DFT results

| Crystal | Symmetry | Case | Theory | V/N [A^3/atom] |
|---|---|---|---|---|
| Be5Fe | F-43m, #216 | - | LDA | 7.8 |
| Sn4S4SeTe3 | P3m1, #156 | -1% biaxial strain parallel to (0001) | r2SCAN+D3(BJ) | 26.5 |
| ordered Zn0.375Hg0.625S | Pm, #6 | - | HSE06 | 23.6 |
| Si3GeC2 | Cmc21 | -0.5% uniaxial strain along [100] | r2SCAN | 13.1 |
| NaTbSe2 | R-3m, #166 | +3% biaxial strain parallel to (11-20) | PBEsol | 26.3 |
| HgGaCl4 | P-1, #2 | +1.2% uniaxial deformation along [100] | rev-vdW-DF2 | 27.0 |
| Cu2CdSnTe4 | Aem2, #39 | - | HSE06 | 30.7 |
| TiSi3O8 | Cmmm, #65 | - | rigid-ion Morse (force field) | 8.9 |